Simulation summary

Task: estimate the DD-RSH-CAM+SOC result for YAgTe2 [P2/m, monoclinic].
Answer: theoretical energy band gap 1.26 eV

Task: estimate the HSE12 result for HgCd3STe3 [P3m1, trigonal].
Answer: volume 32.6 Å3/atom

Task: estimate the HSE result for AuCu2In [I-4m2].
Answer: theoretical energy band gap 0.00 eV

Task: estimate the r²SCAN result for TlSiP [R3m, rhombohedral].
Answer: elastic constant C44 31.71 GPa, ν (Hill average) 0.256, polycrystalline P-wave velocity 4.398 km s⁻¹, polycrystalline shear wave velocity 2.519 km s⁻¹ and θ_D from elastic constants 286.4 K

Task: estimate the rVV10 result for Ca3At4I2 [P-1, triclinic] (remark: doubtful).
Answer: electron band mass 0.67 m_e

Task: estimate the HSE12s+SOC result for SrHfNbVO8 [Cm, monoclinic].
Answer: volume 16.0 Å3/atom

Q: What does HSE give for Cu2GaBiO6 [R3, rhombohedral]?
A: The E_form is -0.67 eV atom⁻¹.

Task: estimate the SevenNet-0 (machine-learned potential) result for AgIn3Sb2Te2 [P-4m2].
Answer: softest optical mode frequency at q = 0 (negative if unstable) 30.11 cm⁻¹

Task: estimate the r²SCAN result for BaGa2SiSe6 [P1, triclinic].
Answer: static dielectric constant 13.3

Task: estimate the DFT-LDA result for Rb2AsPS4 [P1, triclinic].
Answer: volume 28.4 Å3/atom

Task: estimate the optPBE-vdW result for Y2Cu3Al [Cm, monoclinic].
Answer: electronic density of states near the Fermi level (within about 0.2 eV) 0.674 states/eV per atom

Task: estimate the r²SCAN result for CrMn2Ni [P4/mmm] (+1.5% uniaxial strain along [100]) (remark: doubtful; without LO-TO splitting).
Answer: highest-frequency Γ mode without LO–TO splitting 255 cm⁻¹

Task: estimate the HSE result for La4Pt3O8 [I4/mmm, tetragonal].
Answer: volume 14.8 Å3/atom

Q: What does HLE17 give for GaAlB2N4 [R3m, rhombohedral]?
A: The theoretical energy band gap is 3.77 eV.

Q: What does HSE give for Pb5S4Te [R-3m, rhombohedral] (-1% biaxial strain parallel to (11-20)) (remark: without LO-TO splitting)?
A: The highest-frequency Γ mode without LO–TO splitting is 234 cm⁻¹.

Task: estimate the HSE result for Al5P2As2Sb [R3m, rhombohedral] (at a pressure of 1.5 GPa).
Answer: theoretical energy band gap 0.86 eV

Task: estimate the rev-vdW-DF2 result for WPtAu [P4/nmm].
Answer: electronic density of states near the Fermi level (within about 0.2 eV) 0.439 states/eV per atom

Task: estimate the r2SCAN+D3(BJ) result for Ag3AuTeSe [Cm, monoclinic].
Answer: electron band mass 0.19 m_e

Q: What does MACE-MPA-0+D3(BJ) (machine-learned potential) give for Hf2Sn3S10 [P-3m1, trigonal]?
A: The softest optical mode frequency at q = 0 (negative if unstable) is 15.81 cm⁻¹.

Task: estimate the GGA-PBEsol result for ZrPtNiZn [I-4m2, tetragonal].
Answer: softest optical mode frequency at q = 0 (negative if unstable) 97.77 cm⁻¹

Q: What does r²SCAN give for Rh4TiAl5 [P4/mmm, tetragonal] (lattice fixed to that of Rh4CuAl5)?
A: The mean nearest-neighbour (NN) spacing is 2.557 Å and the mean distance between the titanium site and the 8 closest atoms is 2.713 Å.

Q: What does TASK give for Na2LiAg3C6 [R32, rhombohedral] (ε_[11-20] = +0.75%, uniaxial)?
A: The theoretical direct gap E_g,dir is 3.422 eV.

Task: estimate the HSE result for aluminum orthoarsenate [I-4, tetragonal] (+3% biaxial strain parallel to (001)) (remark: doubtful: two programs disagree under PBEsol).
Answer: shortest O nearest-neighbour distance 1.675 Å

Task: estimate the HISS result for ZrAgZn [P-6m2, hexagonal].
Answer: electronic density of states near the Fermi level (within about 0.4 eV) 0.430 states/eV per atom